First-principles data

43.4ZnO·36.1SnO₂·17.5Ga₂O₃·3In₂O₃ glass; r2SCAN+rVV10 (remark: a learned potential made the glass); high-frequency relative permittivity (ε_∞): 4.09; static dielectric constant ε_0: 14.0
63.9Al₂O₃·27.9SiO₂·8.2SrO glass; r2SCAN+rVV10 (remark: a learned potential made the glass); high-frequency relative permittivity (ε_∞): 2.68; static dielectric constant ε_0: 7.55
48.5HfO₂·21.2Ta₂O₅·30.3SiO₂ glass; r2SCAN+rVV10 (remark: a learned potential made the glass); high-frequency relative permittivity (ε_∞): 3.76; static dielectric constant ε_0: 13.6
Al₀.₄₃Si₀.₃₈Zr₀.₁B₀.₀₉O₁.₃₅₃N₀.₂₅₈ glass; r2SCAN+rVV10 (remark: a learned potential made the glass); high-frequency relative permittivity (ε_∞): 2.95; static dielectric constant ε_0: 8.09
amorphous Al38Si28Sr20Hf14 oxynitride with 22% N; r2SCAN+rVV10 (remark: a learned potential made the glass); high-frequency relative permittivity (ε_∞): 3.20; static dielectric constant ε_0: 10.4
90.5In₂O₃·9.5SiO₂ glass; r2SCAN+rVV10 (remark: a learned potential made the glass); high-frequency relative permittivity (ε_∞): 4.36; static dielectric constant ε_0: 14.7
(ZrO₂)₀.₅₆(HfO₂)₀.₄₄ glass; r2SCAN+rVV10 (remark: a learned potential made the glass); high-frequency relative permittivity (ε_∞): 4.66; static dielectric constant ε_0: 23.7
36.1La₂O₃·54.4ZrO₂·9.5TeO₂ glass; r2SCAN+rVV10 (remark: a learned potential made the glass); high-frequency relative permittivity (ε_∞): 4.34; static dielectric constant ε_0: 23.8
49.4SiO₂·30.1CaO·11.4B₂O₃·9Al₂O₃ glass; r2SCAN+rVV10 (remark: a learned potential made the glass); high-frequency relative permittivity (ε_∞): 2.46; static dielectric constant ε_0: 6.96
amorphous Si66La34 oxynitride with 15% N; r2SCAN+rVV10 (remark: a learned potential made the glass); high-frequency relative permittivity (ε_∞): 3.22; static dielectric constant ε_0: 12.5
amorphous Ti84Pb8W8 oxide; r2SCAN+rVV10 (remark: a learned potential made the glass); high-frequency relative permittivity (ε_∞): 5.55; static dielectric constant ε_0: 31.2
73.4HfO₂·15.8Al₂O₃·10.8Ta₂O₅ glass; r2SCAN+rVV10 (remark: a learned potential made the glass); high-frequency relative permittivity (ε_∞): 4.10; static dielectric constant ε_0: 18.4